FeIrPt6 in I4/mmm, No. 139 by SevenNet-0 (machine-learned potential) -> volume 14.9 Å³ per atom